At the r2SCAN level, ZrY₂S₅ in Pnma shows an electronic permittivity of 8.19, an ionic permittivity of 10.1, a refractive index of 2.86, a birefringence of 0.069, a reflectance below the gap of 0.232 and an electronic polarisability of 27.5 Å³ per formula unit.